| Crystal | Symmetry | Method | E_form [eV per atom] |
|---|---|---|---|
| KLiZnO2 | Pnma | DFT (r2SCAN) | -1.66 |
| KCl2F | R3m | hybrid DFT (HSE06) | -1.38 |